Calculated properties

compound, case, method, remark, result
low-density non-crystalline InGaZnO4 (mass density 5.24 g/cm³), "O atom (neighbours Zn at 1.91 Å (which has 3 O), Ga at 1.91 Å (3 O), Zn at 1.92 Å (4 O), Zn at 2.11 Å (4 O); 2.74 Å from the defect) at an O vacancy (charge 0; the missing O was bonded to 1 In, 1 Ga and 1 Zn; nearest metals In at 1.4 Å, Ga at 1.4 Å, Zn at 2.6 Å, Zn at 3.4 Å and Zn at 3.5 Å), spectral broadening 1 eV, measured ZnO peak used as the energy calibration standard", r²SCAN with a full core hole, not checked against measurements; a learned potential made the glass, O K-edge σ_abs at peak 1 of 4 1.04 Mb; O K-edge XAS intensity at the top of peak 2 of 4 (as a cross section) 0.92 Mb; oxygen K-edge X-ray absorption cross section at peak 3 of 4 0.55 Mb; photoabsorption cross-section σ at O K-edge peak 4 of 4 0.43 Mb
amorphous Ga-Zn oxide (Ga:Zn = 1:5), "mean spectrum of 8 random O atoms, defect-free, quenched sample 7, 1 eV broadening, energy scale calibrated to ZnO's measured peak", LAK with a full core hole on r²SCAN geometries, not checked against measurements; a learned potential made the glass, O K-edge σ_abs at peak 1 of 2 0.84 Mb; O K-edge XAS intensity at the top of peak 2 of 2 (as a cross section) 0.88 Mb
amorphous oxide of Ga and Zn in the atomic ratio 1:2, "O atom (neighbours Ga at 1.86 Å (which has 4 O), Ga at 1.91 Å (5 O), Zn at 1.94 Å (4 O)), no defects, quench #6, broadening = 1 eV, energy calibrated to expt. ZnO peak", r²SCAN with a full core hole, not checked against measurements; a learned potential made the glass, O K-edge σ_abs at peak 1 of 2 1.21 Mb; O K-edge XAS intensity at the top of peak 2 of 2 (as a cross section) 0.96 Mb
amorphous oxide of In and Ga in the atomic ratio 2:1, "mean spectrum of 64 random O atoms, pristine structure, 1 eV smearing, energy scale set by matching the ZnO peak to experiment", r²SCAN with half a core hole, not checked against measurements; a learned potential made the glass, O K-edge σ_abs at peak 1 of 2 0.92 Mb; O K-edge XAS intensity at the top of peak 2 of 2 (as a cross section) 0.90 Mb
amorphous oxide of In and Zn in the atomic ratio 2:1, "O atom (neighbours Zn at 2.09 Å (which has 5 O), In at 2.13 Å (5 O), In at 2.18 Å (6 O), In at 2.19 Å (6 O)), defect-free melt-quenched model 3, after rearrangement to a lower-energy configuration, 1 eV broadening, energies calibrated against the measured peak of ZnO", r²SCAN with a full core hole, not checked against measurements; a learned potential made the glass, O K-edge σ_abs at peak 1 of 3 0.87 Mb; O K-edge XAS intensity at the top of peak 2 of 3 (as a cross section) 0.86 Mb; oxygen K-edge X-ray absorption cross section at peak 3 of 3 0.72 Mb
amorphous oxide of Ga and Zn in the atomic ratio 5:1, "O atom (neighbours Ga at 1.85 Å (which has 4 O), Ga at 1.86 Å (4 O), Ga at 2.04 Å (5 O)), no defects, quench #7, broadening = 1 eV, energy calibrated to expt. ZnO peak", r²SCAN with half a core hole, not checked against measurements; a learned potential made the glass, O K-edge σ_abs at peak 1 of 3 1.05 Mb; O K-edge XAS intensity at the top of peak 2 of 3 (as a cross section) 1.13 Mb; oxygen K-edge X-ray absorption cross section at peak 3 of 3 0.57 Mb
amorphous oxide of Ga and Zn in the atomic ratio 1:1, "mean spectrum of 8 random O atoms, no defects, quench #1, broadening = 1 eV, energy calibrated to expt. ZnO peak", r²SCAN with half a core hole, not checked against measurements; a learned potential made the glass, O K-edge XAS cross section at the maximum of the sole peak 1.07 Mb
amorphous In-Ga-Zn oxide (In:Ga:Zn = 3:1:1), "O atom (neighbours Zn at 2.01 Å (which has 4 O), In at 2.12 Å (5 O), In at 2.15 Å (5 O), In at 2.18 Å (5 O)), defect-free, quenched sample 6, 1 eV broadening, energy scale calibrated to ZnO's measured peak", r²SCAN with a full core hole, not checked against measurements; a learned potential made the glass, O K-edge σ_abs at peak 1 of 2 1.24 Mb; O K-edge XAS intensity at the top of peak 2 of 2 (as a cross section) 0.67 Mb
amorphous oxide of In and Zn in the atomic ratio 1:5, "O atom (of a hydroxyl; neighbours Zn at 1.99 Å (which has 4 O), Zn at 2.00 Å (4 O), Zn at 2.08 Å (4 O); H at 0.977 Å; 0.98 Å from the defect) at interstitial H (charge +1; as a hydroxyl; nearest metals Zn at 2.5 Å, Zn at 2.5 Å, Zn at 2.5 Å, Zn at 2.6 Å and Zn at 2.7 Å), spectral broadening 1 eV, measured ZnO peak used as the energy calibration standard", LAK with a full core hole on r²SCAN geometries, not checked against measurements; a learned potential made the glass, O K-edge σ_abs at peak 1 of 3 1.13 Mb; O K-edge XAS intensity at the top of peak 2 of 3 (as a cross section) 1.14 Mb; oxygen K-edge X-ray absorption cross section at peak 3 of 3 0.50 Mb
amorphous oxide of In and Zn in the atomic ratio 1:3, "O atom (neighbours Zn at 1.87 Å (which has 4 O), Zn at 1.88 Å (4 O), Zn at 1.93 Å (4 O); 2.94 Å from the defect) at an O vacancy (charge 0; the missing O was bonded to 2 In and 1 Zn; nearest metals In at 2.0 Å, In at 2.1 Å, Zn at 2.6 Å, Zn at 2.8 Å and Zn at 3.4 Å), spectral broadening 1 eV, measured ZnO peak used as the energy calibration standard", r²SCAN with a full core hole, not checked against measurements; a learned potential made the glass; it may ionize in a larger cell, O K-edge σ_abs at peak 1 of 3 1.05 Mb; O K-edge XAS intensity at the top of peak 2 of 3 (as a cross section) 0.58 Mb; oxygen K-edge X-ray absorption cross section at peak 3 of 3 0.50 Mb
amorphous In-Zn oxide (In:Zn = 5:1), "O atom (neighbours In at 2.04 Å (which has 5 O), In at 2.07 Å (6 O), In at 2.11 Å (5 O)), defect-free, quenched sample 5, rearranged to a lower form, 1 eV broadening, energy scale calibrated to ZnO's measured peak", LAK with a full core hole on r²SCAN geometries, not checked against measurements; a learned potential made the glass, O K-edge σ_abs at peak 1 of 4 0.80 Mb; O K-edge XAS intensity at the top of peak 2 of 4 (as a cross section) 0.58 Mb; oxygen K-edge X-ray absorption cross section at peak 3 of 4 0.58 Mb; photoabsorption cross-section σ at O K-edge peak 4 of 4 0.54 Mb
amorphous In-Ga-Zn oxide (In:Ga:Zn = 2:3:1), "O atom (neighbours Ga at 1.85 Å (which has 4 O), In at 2.09 Å (5 O), In at 2.14 Å (4 O); 2.57 Å from the defect) at an O vacancy (charge +2; the missing O was bonded to 3 In; nearest metals In at 2.2 Å, In at 2.4 Å, In at 2.7 Å, Ga at 2.8 Å and Zn at 3.3 Å), 1 eV broadening, energy scale calibrated to ZnO's measured peak", r²SCAN with a full core hole, not checked against measurements; a learned potential made the glass, O K-edge σ_abs at peak 1 of 3 1.07 Mb; O K-edge XAS intensity at the top of peak 2 of 3 (as a cross section) 0.83 Mb; oxygen K-edge X-ray absorption cross section at peak 3 of 3 0.60 Mb
amorphous In-Ga-Zn-O (In:Ga:Zn = 2:1:3), "O atom (neighbours Zn at 1.94 Å (which has 4 O), Zn at 1.97 Å (4 O), In at 2.08 Å (5 O), Zn at 2.47 Å (5 O); 3.86 Å from the defect) at an O vacancy (charge +2; the missing O was bonded to 1 In and 3 Zn; nearest metals Zn at 1.9 Å, Zn at 2.1 Å, In at 2.5 Å, Zn at 2.6 Å and Zn at 3.1 Å), spectral broadening 1 eV, measured ZnO peak used as the energy calibration standard", r²SCAN with half a core hole, not checked against measurements; a learned potential made the glass, O K-edge σ_abs at peak 1 of 2 1.04 Mb; O K-edge XAS intensity at the top of peak 2 of 2 (as a cross section) 0.84 Mb
amorphous In-Ga-Zn-O (In:Ga:Zn = 1:2:1), "O atom (neighbours Ga at 1.85 Å (which has 4 O), Zn at 1.92 Å (4 O), In at 2.06 Å (4 O); 3.03 Å from the defect) at an O vacancy (charge 0; the missing O was bonded to 1 In, 1 Ga and 1 Zn; nearest metals Ga at 1.7 Å, Zn at 1.7 Å, In at 2.9 Å, Ga at 3.1 Å and Ga at 3.2 Å), spectral broadening 1 eV, measured ZnO peak used as the energy calibration standard", r²SCAN with a full core hole, not checked against measurements; a learned potential made the glass; includes a lasting rearrangement of the glass, O K-edge σ_abs at peak 1 of 4 0.91 Mb; O K-edge XAS intensity at the top of peak 2 of 4 (as a cross section) 0.90 Mb; oxygen K-edge X-ray absorption cross section at peak 3 of 4 0.65 Mb; photoabsorption cross-section σ at O K-edge peak 4 of 4 0.44 Mb
amorphous oxide of Ga and Zn in the atomic ratio 2:1, "O atom (neighbours Ga at 1.86 Å (which has 5 O), Ga at 1.90 Å (5 O), Zn at 2.00 Å (5 O)), no defects, quench #1, broadening = 1 eV, energy calibrated to expt. ZnO peak", LAK with a full core hole on r²SCAN geometries, not checked against measurements; a learned potential made the glass, O K-edge σ_abs at peak 1 of 2 1.22 Mb; O K-edge XAS intensity at the top of peak 2 of 2 (as a cross section) 0.82 Mb
amorphous In-Ga oxide (In:Ga = 1:5), "O atom (neighbours Ga at 1.84 Å (which has 4 O), Ga at 1.84 Å (4 O), Ga at 2.08 Å (5 O)), defect-free, quenched sample 8, 1 eV broadening, energy scale calibrated to ZnO's measured peak", r²SCAN with a full core hole, not checked against measurements; a learned potential made the glass, O K-edge σ_abs at peak 1 of 3 1.23 Mb; O K-edge XAS intensity at the top of peak 2 of 3 (as a cross section) 0.86 Mb; oxygen K-edge X-ray absorption cross section at peak 3 of 3 0.44 Mb